{"compound": "Li4GeS4", "space_group": "Pnma", "system": "on the r2SCAN structure", "method": "LC-ωPBE", "theoretical least direct gap [eV]": 8.63, "experiment": "band gap = 4.13 eV (orthorhombic)"}
{"compound": "body-centered cubic K", "method": "B3LYP", "lattice constant a [Å]": 5.321, "experiment": "a = 5.25 Å (bcc)"}